Simulation summary

| compound | system | theory | remark | ¹¹⁵In quadrupolar coupling constant C_Q [MHz] | electric-field-gradient (EFG) asymmetry η |
|---|---|---|---|---|---|
| amorphous InGaZnO4 | In atom (with a share of the trapped electrons; neighbours O at 2.12, 2.15, 2.26 and 2.29 Å; nearest metal Zn at 2.99 Å; 2.86 Å from the defect) at interstitial H (charge -1; as a hydroxyl; nearest metals Zn at 2.6 Å, Zn at 2.7 Å, In at 2.7 Å, In at 2.9 Å and Zn at 3.4 Å) | r²SCAN | such values missed their lab check, which had only other elements; a learned potential made the glass; it may ionize in a larger cell; metals trap two of the electrons, and in HSE06 such forms are almost never as stable as charge +1 | 192 | 0.47 |